First-principles data

We ran hybrid DFT (HSE06) on a manganese substitutional on gallium neighboring the gallium vacancy ($\mathrm{Mn_{Ga}}$–$\mathrm{V_{Ga}}$) in wurtzite gallium mononitride (charge +1, spin 2, about C1 symmetry, nucleus: Ga with 4 N at 1.92 to 1.95 Å, 5.57 Å from the atom with the most spin) (remark: a state with opposed spins is lower; the ground state is unsure) and found that its e²qQ/h for ⁶⁹Ga is 11.8 MHz, its asymmetry parameter η is 0.66, its ∫(ρ↑ − ρ↓) dV over the atom's Voronoi cell is -0.005 electrons, its s-orbital spin population in the atom's PAW sphere is -0.006 electrons, its p-orbital spin population in the atom's PAW sphere is -0.011 electrons and its d-projected spin magnetization within the atom's PAW sphere is 0.009 electrons. When C on O's site next to Fe on Ga's site in β-Ga2O3 [C2/m] (charge +3, spin 2, on the Ga site with 6 O at a mean 2.00 Å and the O site with 3 Ga at a mean 1.87 Å, about Cs symmetry, nucleus: Ga with 4 O at 1.79 to 1.92 Å, 2.8 Å from the atom with the most spin, mean of 2 alike) is calculated with r2SCAN on HSE06 geometries, the e²qQ/h for ⁶⁹Ga is 34.6 MHz and the ∫(ρ↑ − ρ↓) dV over the atom's Voronoi cell is 0.000 electrons. When W on In's site in InGaZnO4 [P2/m] (Ga and Zn ordered in rows, charge +2, spin 1/2, on the In site with 6 O at a mean 2.19 Å, about Ci symmetry, nucleus: Ga with 5 O at 1.86 to 2.11 Å, 3.64 Å from the atom with the most spin, mean of 2 alike) is calculated with DD-PBE0 on HSE06 geometries (remark: sensitive to the k-mesh), the e²qQ/h for ⁶⁹Ga is 21.9 MHz and the ∫(ρ↑ − ρ↓) dV over the atom's Voronoi cell is 0.003 electrons. When a gallium substitutional on aluminum neighboring a magnesium substitutional on aluminum ($\mathrm{Ga_{Al}}$–$\mathrm{Mg_{Al}}$) in wurtzite aluminium nitride (charge 0, spin 1/2, about Cs symmetry, nucleus: Ga with 4 N at 1.92 to 1.96 Å, part of the defect, 1.96 Å from the atom with the most spin) is calculated with r2SCAN on HSE06 geometries, the e²qQ/h for ⁶⁹Ga is 17.4 MHz and the ∫(ρ↑ − ρ↓) dV over the atom's Voronoi cell is -0.005 electrons. When a gallium substitutional on aluminum neighboring a hafnium substitutional on aluminum ($\mathrm{Ga_{Al}}$–$\mathrm{Hf_{Al}}$) in α-aluminium oxide (charge 0, spin 1/2, about C3 symmetry, nucleus: Ga with 3 O at 1.87 Å, part of the defect and with the most spin) is calculated with r2SCAN on HSE06 geometries (remark: this charge is never the stable one), the e²qQ/h for ⁶⁹Ga is -4.34 MHz and the ∫(ρ↑ − ρ↓) dV over the atom's Voronoi cell is 0.329 electrons. When a gallium substitutional on silicon ($\mathrm{Ga_{Si}}$) in 3C-carborundum [F-43m, No. 216] (3C polytype, charge 0, spin 1/2, about C3v symmetry, nucleus: Ga with 4 C at 1.98 to 2.11 Å, part of the defect, 2.11 Å from the atom with the most spin) is calculated with PBEsol on HSE06 geometries, the e²qQ/h for ⁶⁹Ga is 33.6 MHz and the ∫(ρ↑ − ρ↓) dV over the atom's Voronoi cell is 0.027 electrons. When a gallium substitutional on tin neighboring a gallium substitutional on tin ($\mathrm{Ga_{Sn}}$–$\mathrm{Ga_{Sn}}$) in rutile tin(IV) oxide (charge -1, spin 1/2, about Cs symmetry, nucleus: Ga with 6 O at 1.92 to 2.17 Å, part of the defect, 2.17 Å from the atom with the most spin) is calculated with hybrid DFT (HSE06), the e²qQ/h for ⁶⁹Ga is -10.7 MHz, the asymmetry parameter η is 0.08, the ∫(ρ↑ − ρ↓) dV over the atom's Voronoi cell is -0.006 electrons, the s-orbital spin population in the atom's PAW sphere is -0.002 electrons, the p-orbital spin population in the atom's PAW sphere is -0.004 electrons and the d-projected spin magnetization within the atom's PAW sphere is -0.001 electrons. When an aluminum substitutional on zirconium neighboring a gallium substitutional on zirconium ($\mathrm{Al_{Zr}}$–$\mathrm{Ga_{Zr}}$) in monoclinic zirconium oxide (charge -1, spin 1/2, about C1 symmetry, nucleus: Ga with 4 O at 1.91 to 1.93 Å, part of the defect, 2.69 Å from the atom with the most spin) is calculated with DD-PBE0 on HSE06 geometries (remark: this charge is never the stable one), the e²qQ/h for ⁶⁹Ga is 33.6 MHz and the ∫(ρ↑ − ρ↓) dV over the atom's Voronoi cell is -0.003 electrons. When F on O's site next to Ga on Hf's site in HfZrO4 [Pc] (polar orthorhombic phase, Hf and Zr in alternate (001) planes, charge +1, spin 1/2, on the O site with 2 Hf and 1 Zr at a mean 2.11 Å, about C1 symmetry, nucleus: Ga with 5 O at 1.89 to 2.05 Å, part of the defect, 2.02 Å from the atom with the most spin) is calculated with r2SCAN on HSE06 geometries (remark: a lower, rearranged state exists), the e²qQ/h for ⁶⁹Ga is -14.9 MHz and the ∫(ρ↑ − ρ↓) dV over the atom's Voronoi cell is -0.009 electrons.